Crystal & System & Method & Remark & E_ads = E(surface + reactant) − E(surface) − E(reactant) [eV] \\
\hline
α-cristobalite SiO2 cut along the (101) plane and hydroxylated to 4.9 Q³ Si–OH groups per nm² & etch step (*NH)Si(CH3)3 + HCl(g) → *NH2 + SiCl(CH3)3(g) (HCl breaking the last Si-N back bond), simulation box with 1.63 nm² in-plane area & HSE06-D3(BJ)//r2SCAN+rVV10 with a ωB97M-V cluster correction & not checked against measurements; a proton is already shared or passed in the adsorbed state & -0.85 \\